| crystal | case | theory | result |
|---|---|---|---|
| gaseous [Mg(OH)2]2 | - | PBE0-D3(BJ) | minimum Mg-O distance from the central atom to a ligand 1.793 Å; maximum Mg-O distance between the central atom and its ligands 1.934 Å; IAO atomic charge at the Mg center 1.70 e; atoms-in-molecules (AIM) charge of the central Mg atom 1.76 e; M···M distance (M = central atom) 2.893 Å |
| Si(111), with one OH on each top Si atom | reaction O-H* + HfCl4 → O-HfCl3* + HCl (first ligand exchange), 1.15 nm² cell | r²SCAN+rVV10 | new Hf-O bond length in the product 1.96 Å |